First-principles data

Compound & Space group & System & Functional & Remark & Result \\
\hline
Sc$_2$Ir$_5$P$_2$ & P4/mmm, #123 & Pt on the Ir site (PtIr) (14-fold site), 1 in 20 & SevenNet-0 (machine-learned potential) & - & energy of substitution -0.8 eV \\
Zr$_2$NbAu & P4/mmm, #123 & neutral antisite Au on the Nb sublattice (AuNb), 32-atom cell, from the pure elements & r²SCAN+D3(BJ)-ATM & - & ΔE$_f$ -0.8 eV \\
Si$_4$CGe$_3$ & Pmm2, #25 & neutral antisite Si on the Ge sublattice (SiGe) (site 2 of 2), 32-atom cell, from the pure elements & r²SCAN+rVV10 & - & ΔE$_f$ 0.0 eV \\
La2Zr2O7 & Fd-3m & Mn substituting for Zr, 1 in 8 & r²SCAN+rVV10 & - & calculated largest spacing between adjacent energy levels near the Fermi level 2.772 eV; calculated occupied-unoccupied gap 2.772 eV \\
(11$\bar{2}$0)-oriented FeCo$_3$ surface & R$\bar{3}$m, #166 & 7.4 Å film & HISS & doubtful: it includes the strain energy of another functional's geometry & surface energy 1.9 J/m^2 \\
La$_2$CoAl$_8$ & P4/mmm, #123 & neutral antisite Al on the La sublattice (AlLa), 33-atom cell, from the pure elements & MS-B86bl & doubtful: it includes the strain energy of another functional's geometry & ΔE$_f$ 2.5 eV \\
IrIn$_2$O$_6$ & Pnnm, #58 & neutral interstitial F ($\mathrm{F_{i}}$), 36-atom cell, from the pure elements & SOGGA & doubtful: it includes the strain energy of another functional's geometry & ΔE$_f$ -0.5 eV \\
SrRuTeO6 & P312 & - & DFT (LDA) & - & net magnetization 0.2 μB per atom \\
CaBi$_2$RuO$_6$ & R3, #146 & - & AM05 & doubtful: the smearing may have much effect on the result & D(E) averaged from about 0.4 eV below to about 0.4 eV above E$_F$ 0.396 states/eV per atom; spin polarisation in the vicinity of the Fermi level -56.82 %; largest local spin magnetic moment μ$_{spin}$ 1.260 Bohr magnetons \\
(10$\bar{1}$0)-oriented Sc$_6$WSb$_2$ surface & P$\bar{6}$2m, #189 & 6.5 Å film & DFT-r2SCAN & - & WF 3.2 eV \\
(10$\bar{1}$0)-oriented MgIrGe surface & P$\bar{6}$2m, #189 & 11.4 Å film & DFT-PBEsol & - & D(E) averaged from about 0.2 eV below to about 0.2 eV above E$_F$ 0.487 states/eV per atom \\
Y4SiPSe2 & P2/m & - & DFT-HSE06 & - & B$_0$ 79 GPa \\